Calculated properties

With r²SCAN, we obtain for Fe2Cr3O12 in P21/c (remark: not the ground state; without LO-TO splitting) a highest Γ-point phonon frequency of 1029 cm⁻¹.